DFT results

trigonal CoCu (P3m1, #156), cobalt-site iron (site 4 of 4), 25% Fe-doped by GGA-PBEsol => lattice constant a 2.484 Å, c-axis lattice parameter 16.34 Å, average of the 12 shortest interatomic distances from the doping site 2.475 Å, ΔV/V (per-atom volumes) 0.627 %
monoclinic SrZn4O5 (C2/m, #12) by GGA-PBEsol => computed bandgap energy 1.0 eV